Calculated properties

We ran transition-state theory on rev-vdW-DF2//r2SCAN+rVV10 on the etch step (*O)3SiF + MeOH(g) → (*O)2SiF(OCH3) + *OH (MeOH breaking the Si-O back bond) on α-cristobalite SiO2(101) with 4.9 single silanols per nm² (1.63 nm² cell) (remark: r2SCAN+rVV10 missed its lab check on barriers; a higher saddle may lie on the way) and found that its log10(r/s⁻¹) for barrier crossing per vacant site from the gas at 1 Torr and 250 °C is -6.0, its log10(r/s⁻¹) for barrier crossing per vacant site from the gas at 1 Torr and 600 °C is -2.8, its log₁₀[k(25 °C)/s⁻¹] for reaction from the adsorbed complex is -11.8, its log₁₀[k(250 °C)/s⁻¹] for reaction from the adsorbed complex is -1.5 and its log₁₀[k(600 °C)/s⁻¹] for reaction from the adsorbed complex is 3.9.